DFT results

According to RPBE, an individual molybdenum atom adsorbed on the (0001) surface of cobalt under an equibiaxial compressive strain of 3% has a nearest-neighbor Co distance at the lowest-energy site of 2.22 Å, an adatom z coordinate at its ground-state site, with the clean surface's topmost atom at z = 0 of 1.69 Å, a net atomic charge from Bader analysis at the most stable site of 0.39 e, an absolute Hirshfeld spin moment of the adatom at its most stable site of 0.89 μB and a hcp-hollow energy minus fcc-hollow energy of -0.226 eV.